Task: estimate the PBEsol result for the (311) surface of Mo3Ni20B6 in Fm-3m (no spin).
Answer: work function 5.05 eV

Task: estimate the r2SCAN result for NaLuPt6Ag2B2 in P6/mmm.
Answer: formation energy -0.59 eV per atom

Q: What does r2SCAN give for Ra3Ba13O16 in Im-3m?
A: The formation energy is -2.71 eV per atom.

Task: estimate the r2SCAN result for Y5Co3 in Cmcm.
Answer: largest atomic moment 1.37 μB, magnetisation 0.00 T, size of the spin polarisation at Fermi level 0.00 % and lead of parallel spins over the best other order -28 meV per magnetic atom

Task: estimate the r2SCAN result for Pd9Si2 in Pnma.
Answer: bulk modulus 178 GPa

Task: estimate the r2SCAN result for the Ho3Pt2 (221) surface in P4/mbm.
Answer: work function 3.22 eV

Task: estimate the r2SCAN result for BaAlSi in P4/nmm.
Answer: computed band gap 0.00 eV

Q: What does r²SCAN+U+rVV10 give for TiV(PO4)3 in R-3?
A: The density is 2.96 g/cm³ and the energy above competing phases is 33 meV/atom.

Task: estimate the HSE06 result for SnTe (tin monotelluride) in P213.
Answer: computed band gap 1.23 eV
Experimentally, SnTe (phase not stated) has a band gap of 0.3 eV (4 K, approximate).

Q: What does r²SCAN+rVV10 give for Pb3O4 in P42/mbc?
A: The density is 8.88 g/cm³, the energy above competing phases is -12 meV/atom and the cohesive energy is 4.16 eV/atom.
When Pb3O4 (P42/mbc) is measured, the density is 8.73 g/cm³ (red lead pigment) and the cohesive energy is 3.3927 eV per atom (tetragonal, 0 K).

Task: estimate the r2SCAN result for Hf3TaMo4C8 in P2/m.
Answer: formation energy -0.55 eV per atom

Q: What does r²SCAN+D4 give for V2AsTe3I in P3m1?
A: The net magnetic moment is 0.00 μB per atom.